Calculated properties

orthorhombic YPtSi [Pnma, #62], neutral Pt vacancy, cell size N_atoms = 24; HSE; density of states within about 0.4 eV of the Fermi level 0.325 states/eV per atom